Simulation summary

- MgCd2O3 [P3m1]: vdW-DF formation energy -1.7 eV atom⁻¹
- Na2CdPbS2Se2 [Fmm2]: vdW-DF3-opt1 (remark: doubtful: it includes the strain energy of another functional's geometry) formation energy -0.6 eV atom⁻¹
- ZrNbSe4 (zirconium niobium selenide) [I-4m2, no. 119], -1.5% [001] uniaxial strain, lateral dimensions fixed: PBEsol strain energy per atom 1.144 meV atom⁻¹, applied uniaxial stress (σ > 0 for tension) -1.149 GPa
- MgZn3Se4 (magnesium zinc selenide) [P-43m, no. 215]: r2SCAN (remark: without LO-TO splitting) highest phonon wavenumber at q = 0 (without LO–TO splitting) 301 cm-1